Computed values

gas-phase ligand exchange Rh(Me-amd)(CO)2 + Si2H6 → RhH(CO)2 + CH3NC(CH3)N(CH3)SiH2SiH3, Me-amd: N,N'-dimethylacetamidinate by ωB97X-D3(BJ) -> Rh-H distance (new bond in the first product) 1.52 Å, Rh-H Mayer bond order (new bond in the first product) 0.92, Hirshfeld charge on the Rh in the first product 0.08 e, Si-N distance (new bond in the second product) 1.77 Å, Si-N Mayer bond order (new bond in the second product) 1.12, Hirshfeld charge on the Si at the reaction site in the second product 0.25 e
freestanding (111)-oriented HfO2 thin film 5 cation layers thick, cut from the ferroelectric orthorhombic Pca2_1 phase, polar axis [001], HCl-covered surfaces (3 HCl/45 Å² each) by r2SCAN+rVV10 (remark: not checked against measurements; sensitive to the arrangement of H; the k-mesh can miss a band edge) -> electron affinity (from the bulk band edge, polarization's positive face) 1.92 eV
Fe (elemental iron) (space group Im-3m), interstitial Cl (Cl_i) diffusion, FM by PBEsol + harmonic transition-state theory on rescaled RPBE geometries and vibrations (remark: not checked against measurements; the small cell strains the interstitial, raising its energy; the small cell strains the saddle, raising its energy; most of the impurity would be trapped at vacancies, so a measured diffusivity would be lower) -> log10 of the diffusivity in m²/s (100 °C) -7.7, log10 of the diffusivity in m²/s (400 °C) -7.5, log10 of the diffusivity in m²/s (800 °C) -7.4, activation energy of diffusion (Arrhenius slope at 400 °C) 0.03 eV, log10 of the diffusion prefactor D0 in m²/s (400 °C) -7.3
OH-terminated α-cristobalite SiO2(101) with 4.9 single Si-OH groups per nm², band of the skeletal bend at CH bonded to two C and Hf (mixed with the bend of CH bonded to two C and Hf; skeletal bend at Hf bonded to 10 C, Cl and O; the higher in wavenumber of 2 such; 4 modes per cell) at the reacting site before the step O-Hf(C5H5)2Cl* + H2O → O-Hf(C5H5)2(OH)* + HCl (earlier: HfCp2Cl2 binds at O-H and loses Cl as HCl), simulation cell of 1.6 nm² by r2SCAN+rVV10 (remark: such values missed their lab check in r2SCAN+rVV10) -> harmonic wavenumber (intensity-weighted mean) 860 cm-1